{"formula": "GaSeTeTl", "sg": "Fmmm", "xc": "MACE-MPA-0 (machine-learned potential)", "wavenumber of the lowest-lying optical phonon at the Brillouin zone centre (negative if imaginary) [cm-1]": -27.17}
{"formula": "TiO2-II", "sg": "Pbcn", "case": "-3% uniaxial strain along [010], other dimensions held", "xc": "PBE", "harmonic mean of the directional hole effective masses [m_0]": 2.125, "E_strained − E_unstrained [meV per atom]": 9.404, "longitudinal stress in uniaxial tension (+) or compression (−) [GPa]": -9.345, "measured": "unstrained TiO2 (anatase, I41/amd): hole mass = 0.8 m_e (298 K)"}
{"formula": "Hg₂SSe", "sg": "P4̄m2", "xc": "PBEsol", "cell volume per atom [Å³ per atom]": 27.2}
{"formula": "moissanite-6H (silicon carbide)", "case": "+1% biaxial strain in the (0001) plane", "xc": "HSE06@PBE", "calculated energy gap [eV]": 2.92, "measured": "unstrained SiC (6H, P63mc): band gap = 3.03 eV"}